Computed values

Task: estimate the optB88-vdW//rev-vdW-DF2 result for the reaction Ru(CH2CHCH2)2(cod)* → Ru(CH2CHCH2)(CH2CCH2)(cod)* + H* on Ru(0001) precovered with 7.5 O per nm² (1.59 nm² cell, cod: 1,5-cyclooctadiene) (remark: the same calculation in rev-vdW-DF2 missed its lab check on clean surfaces' barriers; it binds differently on the clean surface).
Answer: transition-state energy relative to that on the clean surface, both referenced to the gas phase 0.40 eV